[HSE06+D3(BJ)] C6H4BrNO (#4), at 2 GPa: calculated band gap = 2.37 eV
[HSE06] lanthanum ruthenium gallium silicide (La2Ru2GaSi) (#99), on the lattice of La2Ru2SnSi: calculated band gap = 0.00 eV